| Compound | Symmetry | Functional | Remark | Mixing energy relative to BaTiO3 and BaZrO3 in the R3m structure [meV per atom] |
|---|---|---|---|---|
| cubic Ba2O6TiZr | Fm-3m | OFR2 | doubtful: the cell and its end members may not have kept one structure | -2.134 |